Simulation summary

an unsupported 8-cation-layer Hf₀.₅Zr₀.₅O₂ (1̄01) slab cleaved from the monoclinic P21/c phase (clean slab, biaxial strain ε = +3%, Hf planes alternating with Zr planes) was studied in r2SCAN+rVV10 (remark: not checked against measurements), where its mean bond length of O bound to 2 cations (at the surface) equals 2.02 Å, its mean Bader charge of O bound to 2 cations (at the surface) equals -1.30 e, its mean bond length of O bound to 3 cations (at the surface) equals 2.12 Å and its mean Bader charge of O bound to 3 cations (at the surface) equals -1.31 e.